1. MgZr2Pd3 in No. 123: DFT-PBEsol density 8.398 g/cc, ⟨d_NN⟩ 2.810 Å, lattice parameter a 3.232 Å, c 9.959 Å, average distance from the Zr site to its 14 nearest neighbors 3.030 Å